[r²SCAN] Hf2BeB3 [P-6m2]: E_form = -0.8 eV/atom